DFT results

At the revTPSS level, Mg2CdZnO4 (R-3m) shows an electron effective mass m* of 0.24 m_0.
At the r2SCAN level, SrBiBS4 (C2/m) (-2.4% biaxial strain in the (100) plane) shows a strain-induced change in total energy of 7.347 meV per atom and an average in-plane stress (tensile positive) of -2.196 GPa.
According to PET-OMat-S (machine-learned potential), Ti3Mo2Ni (P4/mmm) has a cell volume per atom of 15.1 A^3/atom.
According to r2SCAN, Cd2ZnSe3 (Imm2) has a cell volume per atom of 26.6 A^3/atom.